Computed values

Nb4N3 [I4/mmm], O trapped at a vacancy of Nb, the lowest of the inequivalent Nb sites, O next to 5 Nb, host N displaced off the lattice sites, including the vacancy's formation, O taken from H2O with release of H2, removed Nb referred to the pure element
functional: r2SCAN meta-GGA
remark: not checked against measurements
energy of solution ΔE_sol (ZPE not included): 0.06 eV
heat of solution with zero-point correction: -0.17 eV

gas-phase dissociative electron attachment e⁻ + VCl3(OSiMe3) → VCl2(OSiMe3) + Cl⁻
functional: r2SCAN-D4//ωB97X-D3(BJ)
remark: not checked against measurements
thermochemical threshold Eth(0 K): -0.01 eV